Calculated properties

PBEsol run on Hf2GaSi3 (R-3m, rhombohedral) finished: lowest q = 0 optical phonon frequency ν_opt (minus sign if imaginary) = 83.87 1/cm, phonon contribution to the basal-plane electrical resistivity at 300 K = 42.89 μΩ·cm, c-axis electron-phonon resistivity at 300 K = 51.23 μΩ·cm, electron-phonon coupling constant λ = 1.096, conduction-electron mean free path at 300 K = 2.595 nm
HSE06 run on Cd5S2Se3 (R3m), -1% biaxial strain in the (0001) plane finished: lowest q = 0 optical phonon frequency ν_opt (minus sign if imaginary) = 26.11 1/cm
PBEsol run on CsCl-type AuMg, +2.25% isotropic strain within the (001) plane finished: lowest q = 0 optical phonon frequency ν_opt (minus sign if imaginary) = 195.7 1/cm
PET-OMat-S (machine-learned potential) run on SnGe5C2 (Cmm2), at 2 GPa finished: lowest q = 0 optical phonon frequency ν_opt (minus sign if imaginary) = 78.46 1/cm
PET-OMat-S (machine-learned potential) run on Ti6AgGa (P-6m2, hexagonal) finished: lowest q = 0 optical phonon frequency ν_opt (minus sign if imaginary) = 118.4 1/cm
MACE-MPA-0 (machine-learned potential) run on PdV2O6 (C2/m, monoclinic) finished: lowest q = 0 optical phonon frequency ν_opt (minus sign if imaginary) = 48.35 1/cm
HSE03 run on Sc2Se (P4/nmm) finished: lowest q = 0 optical phonon frequency ν_opt (minus sign if imaginary) = 94.79 1/cm
SevenNet-0 (machine-learned potential) run on RuPtO4 (Cmmm, orthorhombic), +2.4% isotropic strain within the (001) plane finished: lowest q = 0 optical phonon frequency ν_opt (minus sign if imaginary) = 131.1 1/cm
r2SCAN run on WRu2Ni (P4/mmm), on the lattice of NbRu2Ni finished: lowest q = 0 optical phonon frequency ν_opt (minus sign if imaginary) = 89.52 1/cm
HSE06 run on Cu2HgPbS4 (I-42m, tetragonal), under biaxial strain of +2% in the (001) plane, other dimensions fixed finished: lowest q = 0 optical phonon frequency ν_opt (minus sign if imaginary) = 46.35 1/cm
PBEsol run on HfTiNbSn (P4mm) finished: lowest q = 0 optical phonon frequency ν_opt (minus sign if imaginary) = 126.4 1/cm, phonon contribution to the basal-plane electrical resistivity at 300 K = 27.47 μΩ·cm, c-axis electron-phonon resistivity at 300 K = 39.95 μΩ·cm, electron-phonon coupling constant λ = 0.415, conduction-electron mean free path at 300 K = 4.539 nm
HSE06 run on TiWGe (I4mm, tetragonal) finished: lowest q = 0 optical phonon frequency ν_opt (minus sign if imaginary) = 177.4 1/cm